## TlGaSeTe [P-6m2]
PBE+D3(BJ) results
remark: without LO-TO splitting
highest phonon wavenumber at q = 0 (without LO–TO splitting): 273 cm-1

## Au₂In₃Sb [R3m]
PET-OMat-S (machine-learned potential) results
remark: without LO-TO splitting
highest phonon wavenumber at q = 0 (without LO–TO splitting): 116 cm-1

## ZrSiC2 [R3m], +3.6% biaxial strain in the (0001) plane
DFT-PBEsol results
remark: without LO-TO splitting
highest phonon wavenumber at q = 0 (without LO–TO splitting): 747 cm-1

## NiAs-type AlP [P6₃/mmc]
DFT-PBE results
remark: without LO-TO splitting
highest phonon wavenumber at q = 0 (without LO–TO splitting): 431 cm-1